| Formula | Space group | Method | Remark | Result |
|---|---|---|---|---|
| FeCl2 | C2/m, No. 12 | r2SCAN+U+rVV10 | has imaginary modes | phonon ω_min (imaginary modes negative) -179 cm-1; maximum phonon wavenumber 299 cm-1; ω_LO,max at Γ 295 cm-1 |
| FeGaF5 | C2/m | r2SCAN+U | has imaginary modes | phonon ω_min (imaginary modes negative) -49 cm-1; maximum phonon wavenumber 710 cm-1 |
| Cu3(PF6)F6 | Im-3m, No. 229 | r²SCAN | has imaginary modes | phonon ω_min (imaginary modes negative) -82 cm-1 |
| Cr2Ge2O7 | C2/m | r2SCAN+U | has imaginary modes | phonon ω_min (imaginary modes negative) -89 cm-1; maximum phonon wavenumber 1150 cm-1; ω_LO,max at Γ 1150 cm-1 |
| InCrTaO6 | P42nm, No. 102 | r2SCAN+U | has imaginary modes | phonon ω_min (imaginary modes negative) -30 cm-1; maximum phonon wavenumber 824 cm-1 |
| AcCoRuO6 | P312, No. 149 | r2SCAN+U | has imaginary modes | phonon ω_min (imaginary modes negative) -24 cm-1 |
| Cs2MnFe(CN)6 | Fm-3m, No. 225 | r²SCAN | has imaginary modes | phonon ω_min (imaginary modes negative) -36 cm-1; maximum phonon wavenumber 2183 cm-1 |
| o-Mo9Se11 | - | r²SCAN | has imaginary modes | phonon ω_min (imaginary modes negative) -79 cm-1; maximum phonon wavenumber 305 cm-1 |
| BaTaO2N | P4/mmm, No. 123 | r²SCAN | has imaginary modes | phonon ω_min (imaginary modes negative) -311 cm-1; maximum phonon wavenumber 884 cm-1; ω_LO,max at Γ 740 cm-1 |
| Sr3Mn2TaO9 | P-3m1, No. 164 | r2SCAN+U | has imaginary modes | phonon ω_min (imaginary modes negative) -258 cm-1; maximum phonon wavenumber 881 cm-1 |
| CsSbClF3 | I-42m, No. 121 | r²SCAN | has imaginary modes | phonon ω_min (imaginary modes negative) -19 cm-1; maximum phonon wavenumber 574 cm-1; ω_LO,max at Γ 573 cm-1 |
| Mn3B7O13Cl | F-43c, No. 219 | r2SCAN+U | has imaginary modes | phonon ω_min (imaginary modes negative) -92 cm-1; maximum phonon wavenumber 1276 cm-1 |